First-principles data

Compound & Space group & Case & Theory & Electron affinity [eV] \\
\hline
Sc2InN3 & Cmcm & (001) surface, 4.5 Å film & PBEsol & 2.64 \\
Zn$_3$Hg$_2$S$_2$Te$_3$ & No. 44 & (010) surface, 8.5 Å film & HSE06 & 3.85 \\